{"compound": "HgAu₂SiS₃Se", "space_group": "Cm, #8", "method": "DFT-PBEsol", "remark": "doubtful: the gap is so narrow that the bands may be inverted", "hole effective mass (harmonic mean over directions) [m_0]": 0.351}